Computed values

Crystal & Symmetry & Method & G$_H$ [GPa] & Modulus of elasticity (Hill average) [GPa] & C11 [GPa] & C12 [GPa] & C13 [GPa] & C33 [GPa] \\
\hline
TaNiSi$_4$ & R$\bar{3}$m & PET-OMAD-S (machine-learned potential) & 62.26 & 164.6 & 209.0 & 124.1 & 110.9 & 284.6 \\